First-principles data

LaNi3Si2 in P63/mmc, no. 194 by r²SCAN -> ⟨ε2^inter⟩ (800–2500 nm) 28